Compound	Method	Remark	Result
the reaction CH3C* → CH3* + C* on Ru(10-15)	harmonic transition-state theory on rev-vdW-DF2	this method missed its lab check on barriers	log10 of the forward rate constant in s⁻¹ (200 °C) 1.6; log10 of the forward rate constant in s⁻¹ (300 °C) 3.5; log10 of the forward rate constant in s⁻¹ (400 °C) 4.9; log10 of the backward rate constant in s⁻¹ (300 °C, per site at unit coverages) 2.2
SiI2(CH3)2* dissociation into SiI2CH3* and CH3* on Mo(110)	harmonic transition-state theory on r²SCAN+rVV10//rev-vdW-DF2	the same calculation in rev-vdW-DF2 missed its lab check on barriers; the path may rise further; it probably has a faster way to split; only an estimate, as no saddle converged; further bonds break past the saddle	log10 of the forward rate constant in s⁻¹ (200 °C) 8.3; log10 of the forward rate constant in s⁻¹ (300 °C) 8.9; log10 of the forward rate constant in s⁻¹ (400 °C) 9.4; log10 of the backward rate constant in s⁻¹ (300 °C, per site at unit coverages) 5.0; log10 of the reaction probability per collision from the gas (300 °C) 0.0